compound; case; theory; closest tin–aluminum distance, charge state 0 [Å]; displacement of Sn from the lattice site in charge state 0 [Å]
CuAu-I GaAlAs2; Sn replacing As, ordered alloy; DFT (r2SCAN); 2.58; 0.07